We ran r2SCAN-L on LaPdGa2 in Cmcm (remark: doubtful: it includes the strain energy of another functional's geometry) and found that its formation enthalpy is -0.8 eV atom⁻¹. When LiNbFePb in F4̄3m is calculated with HSE06, the formation enthalpy is 0.4 eV atom⁻¹. We ran LDA on Ti₂Mo₂S₅Se₃ in Cm (remark: doubtful: it includes the strain energy of another functional's geometry) and found that its formation enthalpy is -1.1 eV atom⁻¹. We ran LDA on Sc2TaNbN4 in R3m (1 + 1 superlattice) (remark: doubtful: it includes the strain energy of another functional's geometry) and found that its formation enthalpy is -2.0 eV atom⁻¹. We ran HSE06 on Cu₂CdGeSe₂S₂ in P4̄2m (2/2 superlattice) and found that its formation enthalpy is -0.5 eV atom⁻¹. When MgLa₂C₂ in I4/mmm is calculated with PET-OMAD-S (machine-learned potential), the formation enthalpy is 0.2 eV atom⁻¹. When CaPd₂SnSi in I4mm is calculated with AM05 (remark: doubtful: it includes the strain energy of another functional's geometry), the formation enthalpy is -0.7 eV atom⁻¹. When Nb₂PB in P6₃/mmc is calculated with PET-OMat-S (machine-learned potential), the formation enthalpy is -0.8 eV atom⁻¹. We ran RPA@PBEsol on TiRh₂Si in I4/mmm (remark: doubtful: it includes the strain energy of another functional's geometry) and found that its formation enthalpy is -0.9 eV atom⁻¹. We ran r²SCAN on IrCd₄ in Ccce and found that its formation enthalpy is 0.1 eV atom⁻¹. We ran r²SCAN on NiMoAs₂ in P6₃/mmc and found that its formation enthalpy is -0.3 eV atom⁻¹. We ran PBEsol on Pt2Mo-type MoNi₂ and found that its formation enthalpy is -0.1 eV atom⁻¹.